DFT results

crystal	space group	case	theory	remark	surface energy γ [J/m2]
(0001) TaGe2 surface	P6222	9.0 Å thick film	DFT (r2SCAN)	-	1.90
MgPd2Sb	Fm-3m	(110) surface, 9.1 Å film	DFT (r2SCAN)	-	0.73
UHg2	P6/mmm	(10-11) surface, 9.8 Å film	DFT (PBEsol)	-	1.04
(100) SrSeO3 surface	P21/m	16.9 Å thick film	DFT (LDA)	doubtful: it includes the strain energy of another functional's geometry	0.73
(100) K2CdSbH surface	P21/m	14.1 Å thick film	DFT (PBEsol)	-	0.16
(10-10) Mg2Ga surface	P-62m	14.0 Å thick film	PBEsol+D3(BJ)	doubtful: it includes the strain energy of another functional's geometry	1.09
(001) orthorhombic CaZrO3 surface	-	5.6 Å thick film	hybrid DFT (HSE06)	-	1.18
YSc2N3	P21/m	(100) surface, 5.6 Å film	DFT (r2SCAN)	-	2.95
(101) Fe2Ir3Zn surface	P4/mmm	7.8 Å thick film	hybrid DFT (HSE06)	doubtful: it includes the strain energy of another functional's geometry	2.19
(010) SrPt2InSb surface	P21/m	9.0 Å thick film	DFT (r2SCAN)	doubtful: the cells may differ in a second way, such as a distortion that only some of them made, so their differences needn't come from the stated change	0.80
CsCo2P2	I4/mmm	(100) surface, 12.7 Å film	DFT (r2SCAN)	doubtful	0.96
(101) Co8Sn surface	I4/mmm	9.7 Å thick film	MACE-MPA-0 (machine-learned potential)	-	2.08
(10-10) Sr6SiSn2 surface	P-62m	14.9 Å thick film	DFT (r2SCAN)	-	0.63
(110) TiSnS4 surface	Imma	10.0 Å thick film	WC	doubtful: it includes the strain energy of another functional's geometry	0.32
(101) Nb2Rh surface	I4/mcm	6.0 Å thick film	DFT (PBEsol)	-	2.59
(101) V4FeGe3 surface	I4/mcm	8.5 Å thick film	DFT (r2SCAN)	doubtful	1.66